Task: estimate the r²SCAN+rVV10 result for a Mo atom (bonded to 2 O and 2 Cl, and to O of the surface) of intact adsorbed MoO2Cl2 on clean (10-10) surface of wurtzite ZnO (θ = 0.75 nm⁻²) (remark: partly dissociated, with a bond stretched by over 18%; at best metastable, as a reacted form is lower).
Answer: shortest bond length Mo-O 1.67 Å, longest bond length Mo-O 1.74 Å, shortest bond length Mo-Cl 2.27 Å, longest bond length Mo-Cl 2.73 Å, bond length Mo-O (to the surface) 1.91 Å and height above the adsorbate-free surface's top heavy atom 1.9 Å

Task: estimate the r²SCAN+rVV10 result for the (100) surface of Si$_{0.5}$Ge$_{0.5}$, reconstructed p(2×2) with buckled dimers and initially bare, after adsorbing 4.9 H per square nanometre (1.23 nm^2 surface supercell) (remark: one random arrangement of the alloy; this method missed its lab check on level shifts).
Answer: highest occupied level of the slab's upper half (relative to vacuum) -5.08 eV and lowest unoccupied level of the slab's upper half (relative to vacuum) -4.18 eV

Task: estimate the DD-PBE0 on HSE06 geometries result for Al on Sn's site next to Ga on Sn's site in rutile SnO2 (P42/mnm) (charge -1, spin 1/2, about Cs symmetry, nucleus: Ga with 6 O at 1.95 to 2.23 Å, part of the defect, 2.23 Å from the atom with the most spin) (remark: the isotropic part lacks core polarization).
Answer: isotropic ⁶⁹Ga hyperfine coupling a -28.4 MHz and axial ⁶⁹Ga hyperfine coupling b (A∥ = a + 2b) -0.54 MHz

Task: estimate the r2SCAN meta-GGA result for an O atom (bonded to 3 Ga; 2.92 Å from the defect) at an O vacancy (charge 0; the missing O was bonded to 2 In and 1 Ga; nearest metals Ga at 1.5 Å, In at 2.4 Å, In at 2.5 Å, Zn at 2.9 Å and Ga at 2.9 Å) in amorphous oxide with a metal composition of In:Ga:Zn = 2:3:1 (remark: not checked against measurements; a learned potential made the glass; with the core hole its sign may differ).
Answer: initial-state O 1s binding-energy shift (relative to its element's mean in the defect-free film) 0.20 eV and initial-state O 1s binding-energy shift (relative to the same atom without the defect) -0.02 eV

Task: estimate the rev-vdW-DF2 result for the band of the umbrella of CH3 bonded to Ir (one mode per cell) at the reacting site after the step SiMe3* → SiMe2* + Me* (earlier: SiMe3(NMe2) dissociates at its bond to NMe2) on bare Ir(111) surface (supercell cross-section 1.0 nm²) (remark: such values missed their lab check in r2SCAN+rVV10; the product may have lower forms).
Answer: harmonic wavenumber 1152 cm-1

Q: What does LAK on r²SCAN geometries give for an In atom (bonded to 5 O; 3.38 Å from the defect) at an O vacancy with one H 2.1 Å away (charge -1; as H on metal; the missing O was bonded to 2 In and 1 Ga; the metals nearest to the vacant site are Ga at 1.6 Å, In at 2.0 Å, In at 2.2 Å, In at 3.7 Å and Ga at 3.7 Å) in amorphous In-Ga oxide (In:Ga = 1:1) (remark: such values missed their lab check, which had only other elements; a learned potential made the glass; it may ionize in a larger cell; metals trap two of the electrons, and in HSE06 such forms are almost never as stable as charge +1)?
A: The quadrupole coupling C_Q of ¹¹⁵In is 173 MHz.

Q: What does r2SCAN meta-GGA give for N on O's site next to Zr on Si's site in α-quartz SiO2 (P3221) (charge +1, atom: O with 1 N at 1.47 Å, 1 Si at 1.67 Å and 1 Zr at 2.66 Å, 1.4 Å from the defect)?
A: The Bader charge of O (ground state) is -0.98 e and the change in the Bader charge of O (from the perfect crystal) is 0.64 e.

Q: What does r²SCAN-D4//ωB97X-D3(BJ) give for the gas-phase ion-pair formation e⁻ + Mg(OH)(acac) → Mg(acac)⁺ + OH⁻ + e⁻ (acac: acetylacetonato) (remark: not checked against measurements)?
A: The thermochemical threshold energy at 0 K is 9.11 eV.

Q: What does HISS give for Al on Ga's site with added H near the interface of amorphous Al2O3 on β-Ga2O3(-201) (β-Ga$_2$O$_3$, 7.0 Å from interface 1) (remark: one site in one model; shallow levels aren't counted; its depth differs with its charge)?
A: The stable charge across the gap of β-Ga2O3 is 1 e.

Task: estimate the RPBE on rescaled r²SCAN geometries result for brittle cleavage parallel to the (211) crystallographic plane of cobalt monoaluminide (No. 221) (stepped cut, 4.88 × 7.98 Å cell) (remark: not checked against measurements).
Answer: relaxed work of separation (both faces together, for the lowest structure found in r2SCAN) 4.61 J/m²

Q: What does PBEsol on HSE06 geometries give for Sc on Zr's site next to interstitial H in monoclinic ZrO2 (P21/c) (charge +1, spin 1/2, about C1 symmetry, nucleus: O with 3 Zr at 2.06 to 2.15 Å, 2.74 Å from the atom with the most spin) (remark: a lower, rearranged state exists)?
A: The isotropic ¹⁷O hyperfine coupling a is -4.17 MHz, the axial ¹⁷O hyperfine coupling b (A∥ = a + 2b) is -11.4 MHz, the quadrupole coupling eQVzz/h of ¹⁷O is 1.02 MHz and the net spin on the atom (in its Voronoi cell) is 0.073 electrons.

Task: estimate the LAK on r²SCAN geometries result for an In atom (neighbours O at 2.01, 2.05, 2.09 and 2.09 Å; nearest metal In at 3.27 Å; 6.77 Å from the defect) at an O vacancy holding one H (charge 0; as H on metal; the missing O was bonded to 2 In and 1 Ga; nearest metals Ga at 2.1 Å, In at 2.4 Å, In at 2.8 Å, In at 3.2 Å and In at 3.5 Å) in amorphous oxide with a metal composition of In:Ga:Zn = 10:1:1 (remark: not checked against measurements; a learned potential made the glass; it may ionize in a larger cell; the isotropic part lacks core polarization; this form is never the stable one in HSE06).
Answer: isotropic ¹¹⁵In hyperfine coupling 155 MHz, principal ¹¹⁵In hyperfine value (smallest in size) 150 MHz, principal ¹¹⁵In hyperfine value (middle in size) 151 MHz and principal ¹¹⁵In hyperfine value (largest in size) 166 MHz

Q: What does ωB97M-V/SMD//B3LYP-D4 give for the first transition state in the aqueous cleavage of the Sn-O bond of Sn(OH)3-OZn(OH)(H2O)2 (a cluster model of an oxide of In, Ga, Zn or Sn, such as IGZO or ITO) by H3PO4 (3 further explicit waters, etchant at 1 mol/L, a path on which the metal first binds the new group; at this point: Sn-O forms)?
A: The Sn-O Wiberg bond order (bond to the leaving group) is 0.53, the intrinsic atomic orbital charge on the central Sn is 1.95 e, the intrinsic atomic orbital charge on the leaving O is -0.95 e and the Sn-O Wiberg bond order (forming bond) is 0.07.

Q: What does r²SCAN ΔSCF on r²SCAN+rVV10 geometries give for a surface Hf atom (bonded to 5 O, and to F and Xe of the adsorbate; 1.0 Å below the adsorbate-free surface's top heavy atom) beside reacted XeF2 (split into Xe (on Hf) and 2 × F (on Hf)) on pristine monoclinic HfO$_2$(001) (θ = 0.95 nm⁻²) (remark: its lab check passed, but had no case like this; the surface is metastable, as it has a lower form; other products may be lower; less sure for a transition metal in a compound)?
A: The core-level Hf 4f7/2 binding-energy shift (relative to the substrate's own line) is 0.24 eV, the initial-state part of the Hf 4f7/2 shift (relative to the substrate's own line) is 0.06 eV and the final-state (screening) part of the Hf 4f7/2 shift (relative to the substrate's own line) is 0.18 eV.

Q: What does r2SCAN meta-GGA give for an In atom (with a share of the trapped electrons; neighbours O at 2.15, 2.18, 2.20, 2.27 and 2.31 Å; nearest metal Zn at 2.62 Å; 2.53 Å from the defect) at interstitial H (charge -1; as a hydroxyl; nearest metals Ga at 2.4 Å, In at 2.5 Å, Ga at 2.5 Å, Zn at 2.6 Å and Zn at 2.6 Å) in amorphous oxide with a metal composition of In:Ga:Zn = 5:1:6 (remark: such values missed their lab check, which had only other elements; a learned potential made the glass; it may ionize in a larger cell; metals trap two of the electrons, and in HSE06 such forms are almost never as stable as charge +1; includes a lasting rearrangement of the glass)?
A: The quadrupole coupling C_Q of ¹¹⁵In is -166 MHz and the field-gradient asymmetry η is 0.51.

Q: What does LDA on r²SCAN+rVV10 geometries give for a ferroelectric o-phase (Pca21) ZrO$_2$ (111) layer between two grounded Ru (0001) contacts (6 cation planes thick, hcp Ru strained to fit the film, abrupt single-domain model, polarization counted from cubic fluorite, with 1/2 O removed and 1/2 F added for each outermost cation at its top interface, polarized toward the top interface) (remark: the same calculation in HSE06 missed its lab check)?
A: The electron barrier (interface that the polarization points away from) is 1.30 eV, the electron barrier (interface that the polarization points toward) is 1.42 eV, the hole barrier (interface that the polarization points away from) is 2.45 eV and the hole barrier (interface that the polarization points toward) is 2.33 eV.

Q: What does ωB97M-V//ωB97X-D3(BJ) give for the insertion TiF$_4$(g) + GeH$_2$(g) → Ti(GeH$_2$F)F$_3$(g) (remark: this method missed its lab check on transition metals' reaction enthalpies; the bond is only partly broken in the product)?
A: The reaction enthalpy at 298 K is -42.6 kJ/mol, the Gibbs energy of reaction at 100 °C and 1 bar is 9.2 kJ/mol, the Gibbs energy of reaction at 200 °C and 1 bar is 23.5 kJ/mol, the Gibbs energy of reaction at 300 °C and 1 bar is 37.5 kJ/mol and the Gibbs energy of reaction at 400 °C and 1 bar is 51.5 kJ/mol.

Task: estimate the PBEsol ΔSCF on HSE06 geometries result for an In atom (bonded to 1 H at 1.83 Å and 4 O at 2.02 to 2.19 Å; bonded to the added H; 1.3 Å into the amorphous In3GaZn2O8 from the interface) at an O vacancy with added 2 H (charge +2; 1.3 Å into the amorphous In3GaZn2O8 from the interface) in a stack of a-HfO$_2$ on a-In$_3$GaZn$_2$O$_8$ (remark: atoms' shifts narrowly missed their lab check; one small model of the interface).
Answer: core-level In 3d binding-energy shift (relative to the same atom without the defect) 0.39 eV, initial-state part of the In 3d shift (relative to the same atom without the defect) 0.54 eV and final-state (screening) part of the In 3d shift (relative to the same atom without the defect) -0.15 eV

Task: estimate the r2SCAN meta-GGA result for the S$_{Si}$–S$_{Si}$ complex in elemental silicon (net magnetization 1 μB (q = +1), 0 μB (q = 0)) (remark: depends on the cell's size; this method missed its lab check).
Answer: transition level above valence band (+1/0) 0.68 eV and transition level below conduction band (+1/0) 0.10 eV

Q: What does r²SCAN+rVV10 give for one Kr atom in non-crystalline Ga$_2$O$_3$ (at one cell's bottleneck, in a ring of 6 Ga and 6 O atoms, centred 1.16 Å from the nearest atom of the undisturbed glass, closest contact Kr to O 2.64 Å, at the transition state) (remark: a learned potential made the glass; bonds of the glass change; a lower path may be missing)?
A: The harmonic wavenumber of the guest with the glass held still (highest mode) is 200 cm-1 and the harmonic wavenumber of the guest with the glass held still (2nd highest mode) is 150 cm-1.

Q: What does BEEF-vdW on rev-vdW-DF2 geometries give for an ordered monolayer of the carboxylic acid C13H26O2 (R-COOH → RCOO* + ½ H2, R = dodecyl) on bare RuAl(110) surface (packing density 3.19 molecules/nm², 2 per supercell) (remark: this kind of calculation missed its lab check; r2SCAN+rVV10's magnetism here may be an artefact; such changes were mostly too negative)?
A: The change in work function on coating is -0.97 eV.

Task: estimate the PBEsol + non-self-consistent spin-orbit coupling on rescaled r²SCAN geometries result for a free-standing (110) slab, 1.01 nm thick, of triniobium aluminide (No. 223) (atomic layers: 11, termination: Nb on Al (both surfaces), as-cut outer layer spacing: 0.92 Å) (remark: functionals differ widely on its moments).
Answer: density of states at the Fermi level 1.45 states/(eV atom)

Q: What does r²SCAN+rVV10 give for wurtzite GaN with Zn on 16.7% of the cation sites and Zr on 16.7% of the cation sites ((0001) film at 0% biaxial strain, one quasi-random Ga32Zn8Zr8N48 cell, lowest unconstrained path found for polarization reversal in 48 formula units)?
A: The volume per cation site (at the transition state) is 24.35 Å³, the c/a ratio (at the transition state) is 1.613 and the calculated band gap (at the transition state) is 1.8 eV.

Q: What does r²SCAN-D4/SMD//B3LYP-D4 give for Ge-Ge bond cleavage in GeH(GeH$_3$)(OH)-GeH$_3$ (a cluster model of germanium) by NH$_2$O⁻ in aqueous solution (microsolvated by 3 extra waters, 1 mol/L etchant, associative route) (remark: this method missed its lab check; ωB97M-V's barriers for Ge and SiGe are far above those from measured etch rates)?
A: The Gibbs energy barrier at 25 °C (largest rise from the reactants or any minimum reached first) is 68.4 kJ/mol and the log10 of the Eyring rate per bond in s⁻¹ (25 °C, 1 mol/L of etchant) is 0.8.